DFT results

Calculations on wurtzite-stannite Cu₂ZnSiSe₄ (elements: Cu and Si) with r2SCAN yield a ΔE for the lowest-energy Cu↔Si site swap of 2.59 eV.